DFT results

When C5H16Cl2O9P2Zn (No. 2) is calculated with r²SCAN+rVV10, the me* is 20.00 m_e.